Experimentally, BiSI (paraelectric phase I, Pnma) has a density of 6.6 g/cm³. r2SCAN+rVV10 predicts that BiSI [I4_1md] has a density ρ of 6.00 g/cc, an E_compound − E_competing phases of 43 meV atom⁻¹ and an atomization energy per atom of 2.82 eV/atom.